First-principles data

We ran r²SCAN+D4 on ordered HgS0.75Te0.25 (space group Pmn2_1) and found that its mean atomic volume is 28 A^3/atom.
We ran PET-OMat-S (machine-learned potential) on Ag1 P2 Sr2 Zn1 (space group P-6m2) and found that its ΔH_f is -0.7 eV per atom.
When Pt1 Zn1 Zr1 (space group Cmcm) is calculated with DFT (LDA), the DOS within ~0.2 eV of E_F is 0.521 states/eV per atom.
We ran RS-DDH on GaVO4 (space group I-4) (at 6 GPa) and found that its computed direct band gap is 5.979 eV.
When Mg3HgTe4 (space group P-43m) (+3% uniaxial strain along [001]) is calculated with AM05, the computed energy gap is 1.5 eV.
We ran DFT-PBEsol on MnGe (space group P213) (at 5 GPa) and found that its net magnetic moment μ is 0.5 Bohr magnetons per atom. Experiment gives MnGe (B20, P213) at ambient pressure a saturation moment per atom of 0.95 μB (in a saturating field, 5 K, approximate; field-induced technical saturation above about 13 T, helimagnet, magnetization curves).
We ran DFT (r2SCAN) on Ag2 B1 Ga1 S1 Se3 (space group P1) (-1% (001) biaxial strain) and found that its mean atomic volume is 21 A^3/atom.
We ran hybrid DFT (HSE06) on Bi1 Mn2 (space group P4/nmm) (remark: not the ground state) and found that its minimum optical phonon frequency ω_min at the Γ point (imaginary modes negative) is 46.31 cm⁻¹.
We ran DFT-PBEsol on As1 Ga3 In1 Sb3 (space group R3m) (-1.5% (0001) biaxial strain) and found that its DOS within ~0.2 eV of E_F is 0.070 states/eV per atom, its E_strained − E_unstrained is 4.476 meV/atom and its average in-plane normal stress (+ tensile, − compressive) is -1.688 GPa.
We ran r²SCAN+D3(BJ) on ZrTi2O6 (space group Cm) (at 10 GPa) and found that its computed energy gap is 3.5 eV.
We ran hybrid DFT (HSE06) on Cd1 Pb4 S3 Se2 (space group R3m) and found that its computed energy gap is 1.0 eV.
We ran hybrid DFT (HSE06) on Cl1 Cs1 F6 (space group R-3) and found that its computed direct band gap is 4.586 eV.